Calculations on PtP₂SnSe₆ (C2) with rev-vdW-DF2 yield a formation energy from the elements of -0.14 eV atom⁻¹.
Calculations on CdZn₃SO₃ (Pm) with SevenNet-l3i5 (machine-learned potential) yield a formation energy from the elements of -1.10 eV atom⁻¹.